Computed values

transition-state theory on r2SCAN+rVV10 predicts that the reaction [C2H5S]* + HfCl4 → Cl* + [C2H5S]HfCl3 at a full inhibitor layer of diethyl sulfide (bound by Et2S → C2H5S* + C2H5*; 2.5 per nm²) on bare Ru(0001) (1.57 nm² cell, gas at 10 Pa) (remark: not checked against measurements; from a constrained structure, not a true saddle; the products lie above the transition state; with estimated vibrations) has an Arrhenius activation energy of the surface reaction starting from the adsorbed state at 250 °C of 2.13 eV, a log10(A / s⁻¹) for the reaction from the adsorbed state at 250 °C of 13.1, a common logarithm of the forward reaction rate coefficient (per second, from the adsorbed state) at 250 °C of -7.4 and a log10 of the fraction of impinging molecules that react at 250 °C of -9.7.
transition-state theory on rev-vdW-DF2//r2SCAN+rVV10 gives the reaction O-H* + hexyne → O-(hexyne·H)* (hexyne = 3-hexyne) on Cu2O(100) with 5.6 bridging OH per nm² (a model of copper's native oxide) (1.43 nm² cell, gas at 10 Pa) (remark: this method missed its lab check on sticking probabilities; a lower path may exist) an Arrhenius activation energy of the surface reaction starting from the adsorbed state at 250 °C of 1.28 eV, a common logarithm of the forward reaction rate coefficient (per second, from the adsorbed state) at 250 °C of -1.0, a log10 of the reverse rate constant in s⁻¹ at 250 °C of -5.7 and a log10 of the fraction of impinging molecules that react at 250 °C of -12.7.
transition-state theory on rev-vdW-DF2//r2SCAN+rVV10 predicts that the reaction [C2H5O]* + Mo(cht)(CO)3 → [C2H5O]Mo(cht)(CO)2* + CO (Mo(cht)(CO)3 = tricarbonyl(cycloheptatriene)molybdenum) at a full inhibitor layer of ethanol (bound by EtOH + OH* → C2H5O* + H2O; 5.4 per nm²) on a-Al2O3 with a surface OH coverage of 7.2 per nm² (1.11 nm² surface unit cell, gas-phase pressure of 10 Pa) (remark: not checked against measurements; a spectator ligand has slipped on or left its metal; an unconfirmed saddle; one patch of a glass that a learned potential made; the slab has a lower form; with estimated vibrations) has an Arrhenius activation energy of the surface reaction starting from the adsorbed state at 250 °C of 2.61 eV, a common logarithm of the forward reaction rate coefficient (per second, from the adsorbed state) at 250 °C of -13.3, a log10 of the reverse rate constant in s⁻¹ at 250 °C of 7.4 and a log10 of the fraction of impinging molecules that react at 250 °C of -27.0.
transition-state theory on optB88-vdW//r2SCAN+rVV10 predicts that the reaction N-H* + PH2(tBu) → N-PH(tBu)* + H2 (PH2(tBu) = (tert-butyl)phosphine) on amorphous Si3N4 with 4.3 NH2 and 4.3 NH per nm² (1.16 nm² cell, gas at 10 Pa) (remark: r2SCAN+rVV10 missed its lab check on sticking probabilities; its edge-sharing tetrahedra may be unusually reactive; one patch of a glass that a learned potential made; the slab has a lower form; with estimated vibrations) has an Arrhenius activation energy of the surface reaction starting from the adsorbed state at 250 °C of 2.14 eV, a common logarithm of the forward reaction rate coefficient (per second, from the adsorbed state) at 250 °C of -9.8, a log10 of the reverse rate constant in s⁻¹ at 250 °C of -5.7 and a log10 of the fraction of impinging molecules that react at 250 °C of -21.0.
transition-state theory on r2SCAN+rVV10 predicts that the reaction Hf(NMe2)4 → HfC8H24N4(H)* (in which the surface's O-H bond parts, with what it took from the surface in brackets; Hf(NMe2)4 = tetrakis(dimethylamido)hafnium) at a full inhibitor layer of 2,2,6,6-tetramethyl-3,5-heptanedione (enol) (bound by Hthd + OH* → C11H19O2* + H2O; 1.7 per nm²) on a-HfO2 with a surface OH coverage of 6.7 per nm² (1.19 nm² surface unit cell, gas-phase pressure of 10 Pa) (remark: not checked against measurements; one patch of a glass that a learned potential made; with estimated vibrations) has an Arrhenius activation energy of the surface reaction starting from the adsorbed state at 250 °C of 1.53 eV, a log10(A / s⁻¹) for the reaction from the adsorbed state at 250 °C of 10.0, a common logarithm of the forward reaction rate coefficient (per second, from the adsorbed state) at 250 °C of -4.8, a log10 of the reverse rate constant in s⁻¹ at 250 °C of 2.4 and a log10 of forward reaction events per site per second at 250 °C, disregarding the reverse reaction of -14.6.
transition-state theory on rev-vdW-DF2//r2SCAN+rVV10 predicts that the reaction Mo(NMe2)3* + H2 → MoH(NMe2)2* + HNMe2 on amorphous SiO2 with 4.1 OH per nm², carrying the product of O-H* + Mo(NMe2)4 → O-Mo(NMe2)3* + HNMe2 (1.45 nm² cell, gas at 10 Pa) (remark: not checked against measurements; a structure isn't fully relaxed; one patch of a glass that a learned potential made; the adsorbed molecule has a nearly broken bond; the slab has a lower form) has an Arrhenius activation energy of the surface reaction starting from the adsorbed state at 250 °C of 1.02 eV and a common logarithm of the forward reaction rate coefficient (per second, from the adsorbed state) at 250 °C of 3.9.
transition-state theory on rev-vdW-DF2//r2SCAN+rVV10 predicts that the reaction Mo(cht)(CO)3 → Mo(cht)(CO)2* + CO* (Mo(cht)(CO)3 = tricarbonyl(cycloheptatriene)molybdenum) at a full inhibitor layer of bis(dimethylamino)dimethylsilane (bound by SiMe2(NMe2)2 → SiC4H12N* + C2H6N*; 1.3 per nm²) on W(110) (clean surface) (1.48 nm² surface unit cell, gas-phase pressure of 10 Pa) (remark: not checked against measurements; from a constrained structure, not a true saddle; the inhibitors move aside, over an unknown barrier; the rate leaves out the wait in a deeper state, so may be far too fast; the top may be a constrained point on the way into the layer; with estimated vibrations) has an Arrhenius activation energy of the surface reaction starting from the adsorbed state at 250 °C of 1.64 eV, a common logarithm of the forward reaction rate coefficient (per second, from the adsorbed state) at 250 °C of -6.5 and a log10 of the fraction of impinging molecules that react at 250 °C of -20.6.
transition-state theory on rev-vdW-DF2//r2SCAN+rVV10 predicts that the reaction [C4H9S]* + TaCl5 → Cl* + [C4H9S]TaCl4 at a full inhibitor layer of butanethiol (bound by BuSH → C4H9S* + ½ H2; 6.1 per nm²), less one molecule per cell, on Cu(111) (clean surface) (1.48 nm² surface unit cell, gas-phase pressure of 10 Pa) (remark: not checked against measurements; from a constrained structure, not a true saddle; the top may be a constrained point on the way into the layer; with estimated vibrations) has an Arrhenius activation energy of the surface reaction starting from the adsorbed state at 400 °C of 1.22 eV, a common logarithm of the forward reaction rate coefficient (per second, from the adsorbed state) at 400 °C of 3.0 and a log10 of the fraction of impinging molecules that react at 400 °C of -10.0.